CaHfSi₂O₇ (No. 5)
functional: r²SCAN
r2SCAN Eg w/o SOC: 5.80 eV

C₁₀H₁₂O₂S₄W (No. 2)
functional: r²SCAN
r2SCAN Eg w/o SOC: 1.41 eV